Calculated properties

HSE06 hybrid DFT run on Co4Pt4Ni in I4/mmm, (110) surface, 11.2 Å film (remark: doubtful: the cells may be in different spin or electronic states, so their differences needn't come from the stated change) finished: largest on-site spin moment = 2.485 μ_B
HSE06 hybrid DFT run on WVNb₂ in P4/mmm, #123, Mn substituting for vanadium (Mn_V), 1 out of 8 (remark: not the ground state; doubtful) finished: N(E) within ~0.4 eV of E_F = 0.935 states/eV per atom
DFT (PBEsol) run on Ga₂LaGe₂ in P3̄m1, #164 finished: N(E) within ~0.4 eV of E_F = 0.354 states/eV per atom
HSE06 hybrid DFT run on Fe₄NbHf₅ (101) surface in P4/mmm, #123, 6.1 Å thick film finished: electron work function = 3.94 eV